crystal, space group, system, theory, result
LuO2H2Br, No. 11, -, r2SCAN+D4, theoretical E_g (freestanding monolayer) 4.01 eV
Nb4MnN5, No. 160, -, DFT (r2SCAN), volumetric mass density 7.81 g/cm^3; decomposition energy ΔE_d (compound minus competing phases) 16 meV/atom; cohesive energy of the solid 6.47 eV per atom; DOS at E_F 0.17 per eV per atom
Mn4Y2Ba2O11, No. 65, -, "PBEsol+DMFT at 600 K, paramagnetic", largest instantaneous local magnetic moment along one axis from DMFT 3.95 μ_B; maximum single-axis long-lived local moment of the paramagnetic phase from DMFT 3.9 μ_B; theoretical energy gap of the paramagnetic state from dynamical mean-field theory 1.2 eV
MnZnSe2, No. 115, start: HSE06, spin-polarised G0W0 from HSE06 (with PBE+U's spin-orbit coupling added), "HSE06+G0W0 band gap with spin-orbit coupling 3.32 eV; conduction band edge spin splitting (HSE06+G0W0 with SOC) 0.00 eV; energy of the lowest unoccupied d state above the CBM (G0W0 on HSE06, with SOC) 0.56 eV"